Computed values

## Ba8PtAu3 [C222]
r2SCAN results
mean Bader charge (Ba): 0.86 e
mean Bader charge (Pt): -1.89 e
mean Bader charge (Au): -1.67 e

## La3AgAu [Cmcm]
r2SCAN results
mean Bader charge (La): 1.01 e
mean Bader charge (Ag): -1.29 e
mean Bader charge (Au): -1.73 e

## rutile FeF2 [P4_2/mnm]
r2SCAN+U results
mean Bader charge (Fe): 1.61 e
mean Bader charge (F): -0.80 e

## C5H5F3N2O3 [P2_1/c]
r2SCAN+rVV10 results
mean Bader charge (C): 1.19 e
mean Bader charge (H): 0.50 e
mean Bader charge (O): -1.25 e
mean Bader charge (N): -1.34 e
mean Bader charge (F): -0.67 e